Calculated properties

r2SCAN meta-GGA run on Sc3Ti4N7 (R3, #146) finished: ratio of the second-largest to the largest principal plasma energy = 0.92, flat-surface absorptance averaged over the solar spectrum = 41 %, visible light transmittance of a film 10 nm thick = 78 %, −ε′/ε″ (633 nm) = 0.93, reflectivity at 633 nm = 49 %, variation of reflectance R with polarisation at 633 nm = 7 points
r2SCAN meta-GGA run on Ag3In8Ga (Pm-3m, #221) finished: ratio of the second-largest to the largest principal plasma energy = 1, flat-surface absorptance averaged over the solar spectrum = 18 %, visible light transmittance of a film 10 nm thick = 18 %, −ε′/ε″ (633 nm) = 1.51, reflectivity at 633 nm = 83 %, variation of reflectance R with polarisation at 633 nm = 0 points
r2SCAN meta-GGA run on Na8CaPd (Cmcm, #63) finished: ratio of the second-largest to the largest principal plasma energy = 0.88, flat-surface absorptance averaged over the solar spectrum = 13 %, visible light transmittance of a film 10 nm thick = 75 %, −ε′/ε″ (633 nm) = 4.98, reflectivity at 633 nm = 89 %, variation of reflectance R with polarisation at 633 nm = 4 points
r2SCAN+rVV10 run on Ni2RhIr2 (Cmcm, #63) finished: ratio of the second-largest to the largest principal plasma energy = 0.95, flat-surface absorptance averaged over the solar spectrum = 23 %, visible light transmittance of a film 10 nm thick = 9 %, −ε′/ε″ (633 nm) = 0.69, reflectivity at 633 nm = 77 %, variation of reflectance R with polarisation at 633 nm = 2 points
r2SCAN meta-GGA run on Li2Bi2O5 (C2/m, #12) (remark: only rough, in a semimetal) finished: ratio of the second-largest to the largest principal plasma energy = 0.33
r2SCAN meta-GGA run on Y9Sn4Se10 (C2/m) finished: ratio of the second-largest to the largest principal plasma energy = 0.98, flat-surface absorptance averaged over the solar spectrum = 61 %, visible light transmittance of a film 200 nm thick = 0.00 %, −ε′/ε″ (555 nm) = 0.00, reflectivity at 555 nm = 27 %, variation of reflectance R with polarisation at 555 nm = 8 points
r2SCAN meta-GGA run on Ti5GeN4 (P63/mmc, #194) finished: ratio of the second-largest to the largest principal plasma energy = 0.93, flat-surface absorptance averaged over the solar spectrum = 32 %, visible light transmittance of a film 10 nm thick = 32 %, −ε′/ε″ (800 nm) = 1.09, reflectivity at 800 nm = 78 %, variation of reflectance R with polarisation at 800 nm = 4 points
r2SCAN+rVV10 run on CaNiGa2 (Cmcm, #63) finished: ratio of the second-largest to the largest principal plasma energy = 0.90, flat-surface absorptance averaged over the solar spectrum = 40 %, visible light transmittance of a film 10 nm thick = 36 %, −ε′/ε″ (633 nm) = 0.32, reflectivity at 633 nm = 55 %, variation of reflectance R with polarisation at 633 nm = 5 points